With DFT (r2SCAN), we obtain for F on C's site next to a vacancy of C in 4H-SiC (space group P63mc) (4H polytype, charge +1, on the C site with 4 Si at 1.89 Å and the C site with 4 Si at 1.88 to 1.90 Å, atom: F with 1 Si at 1.64 Å, part of the defect) a F Bader charge q (ground state) of -0.96 e. Calculations on an F atom (bonded to P; one of 12 alike) of gaseous tetrakis(trifluorophosphine)platinum (Pt(PF3)4) (isolated molecule) with r2SCAN on r2SCAN+rVV10 geometries yield a ground-state q$_{Bader}$(F) of -0.80 e and a final-state partial charge on F from Bader analysis, including the charge of the core hole of -0.02 e. Calculations on an F atom (in F6Mo; bonded to Mo; one of 3 alike) of reacted MoF6 (turned into F6MoO (with O from the slab, on In and Zn)) on non-crystalline InGaZnO$_{4}$ carrying 6.9 OH per nm² of surface (coverage 0.86 per nm²) with r2SCAN on r2SCAN+rVV10 geometries (remark: one small patch, and a learned potential made the glass; the surface is metastable, as it has a lower form; other products may be lower) yield a ground-state q$_{Bader}$(F) of -0.56 e and a max–min spread in initial-state F 1s chemical shifts among like atoms of 0.28 eV. With r2SCAN on r2SCAN+rVV10 geometries, we obtain for an F atom (bonded to I; F-I 1.89 Å; one of 4 alike) of gaseous iodine pentafluoride (IF5) (isolated molecule) a ground-state q$_{Bader}$(F) of -0.62 e and a final-state partial charge on F from Bader analysis, including the charge of the core hole of 0.05 e.